Computed values

Task: estimate the DD-RSH-CAM result for a Cr interstitial defect in AsIn.
Answer: distance from the Cr atom to its nearest neighbour, As (charge +2) 2.58 Å and distance from the Cr atom to its nearest neighbour, As (charge +1) 2.66 Å

Q: What does r²SCAN give for Cr on the Ga site in CuAu-I AlAs2Ga (an ordered alloy)?
A: The distance from the Cr atom to its nearest neighbour, As (charge +1) is 2.42 Å, the displacement of the Cr atom from the lattice site (charge +1) is 0.04 Å, the distance from the Cr atom to its nearest neighbour, As (charge 0) is 2.46 Å, the displacement of the Cr atom from the lattice site (charge 0) is 0.03 Å, the distance from the Cr atom to its nearest neighbour, As (charge -1) is 2.48 Å and the displacement of the Cr atom from the lattice site (charge -1) is 0.01 Å.